crystal & system & theory & remark & result \\
\hline
β-Si3N4(0001) with 6.0 OH and 6.0 NH per nm² & reaction O-H* + Mo(NtBu)2(NMe2)2 → O-Mo(NtBu)2(NMe2)* + HNMe2 (Mo(NtBu)2(NMe2)2 = bis(tert-butylimido)bis(dimethylamido)molybdenum), 1.50 nm² cell & r2SCAN+rVV10 & not checked against measurements; the slab has a lower form & ΔE, separated reactants → adsorbed products -1.77 eV; reaction energy from the separated reactants to the separated products -1.25 eV; energy cost of desorbing the volatile by-product 0.52 eV \\
W (110), bare & reaction [S]* + SiH(NMe2)3 → NMe2* + [S]SiH(NMe2)2* (SiH(NMe2)3 = tris(dimethylamino)silane) at a full inhibitor layer of butanethiol (bound by BuSH → C4H9* + S* + ½ H2; 2.7 per nm²), supercell area of 1.48 nm² & rev-vdW-DF2//r2SCAN+rVV10 & not checked against measurements & ΔE, separated reactants → adsorbed products 1.02 eV \\
bare Ru(0001) & reaction MoCl5 → MoCl5* (between the inhibitors) at a full inhibitor layer of butanal (bound by butanal → C4H7O* + ½ H2; 3.8 per nm²), 1.57 nm² cell & rev-vdW-DF2//r2SCAN+rVV10 & not checked against measurements & ΔE, separated reactants → adsorbed products -1.60 eV \\
the reaction Al(acac)* → Al* + acac* on Mo(110) & acac: acetylacetonate & optB88-vdW//rev-vdW-DF2 & this method puts whole depositions too far uphill & reaction energy for separately adsorbed reactants and products 0.13 eV \\
Cu (100), bare & reaction aniline → NHPh* + H* (by N-H scission), supercell area of 1.01 nm² & r2SCAN+rVV10 & not checked against measurements & ΔE, separated reactants → adsorbed products -1.32 eV \\
reaction SiH* → H* + Si* on Mo/Si-terminated tetragonal MoSi2(110) & - & rev-vdW-DF2 & not checked against measurements & reaction energy for separately adsorbed reactants and products -0.04 eV \\
the reaction NH* → H* + N* on Rh(211) & - & r2SCAN+rVV10//rev-vdW-DF2 & not checked against measurements; the slab's lower magnetic state isn't used & reaction energy for separately adsorbed reactants and products -0.22 eV \\
glassy SiO$_{2}$ & reaction Si-O + HF → Si-F + H-O of one molecule with one Si-O bond, 3 typical bonds, averaged & rev-vdW-DF2 on r2SCAN+rVV10 geometries & the same calculation in r2SCAN+rVV10 missed its lab check on reaction energies; a learned potential made the glass & E(product) − E(empty glass) − E(free molecule) 0.28 eV \\
amorphous HfO2 with 6.7 OH per nm² & reaction [C4H10O3P]H* + HfCl4 → [C4H10O3P]HfCl3* + HCl at a full inhibitor layer of butylphosphonic acid (bound by BuPO3H2 + OH* → PC4H10O3* + H2O; 3.3 per nm²), 1.19 nm² cell & HSE06-D3(BJ)//r2SCAN+rVV10 & not checked against measurements; one patch of a glass that a learned potential made & ΔE, separated reactants → adsorbed products -0.86 eV \\
reaction Ta(N(CH3)2)2* → Ta(N(CH3)2)* + N(CH3)2* on Si-terminated TaSi2(10-12) & - & RPBE//rev-vdW-DF2 & this method puts whole depositions too far uphill & reaction energy for separately adsorbed reactants and products -0.04 eV \\
Si0.5Ge0.5(100), with OH on each dimer's Si and H on its Ge, on alternate sides of the row & reaction Ge-H* + SiMe3(NMe2) → Ge-SiMe3* + HNMe2 (SiMe3(NMe2) = (dimethylamino)trimethylsilane), 1.22 nm² cell & HSE06-D3(BJ)//r2SCAN+rVV10 & not checked against measurements; one random arrangement of the alloy & ΔE, separated reactants → adsorbed products -1.01 eV; reaction energy from the separated reactants to the separated products -0.24 eV; energy cost of desorbing the volatile by-product 0.77 eV \\
Rh(CH$_{2}$CHCH$_{2}$)$_{3}$_ads + H_ads → Rh(CH$_{2}$CHCH$_{2}$)$_{2}$_ads + CH$_{3}$CHCH$_{2}$_ads over MnP-type RhSi(011) with Si termination (cell axes b < a < c) & - & optB88-vdW//rev-vdW-DF2 & this method puts whole depositions too far uphill & reaction energy for separately adsorbed reactants and products -2.20 eV \\